{"formula": "PdAgO₂", "sg": "Pmmm, orthorhombic", "case": "-1% (001) biaxial strain", "xc": "PBEsol+DMFT", "computed band gap [eV]": 0.0}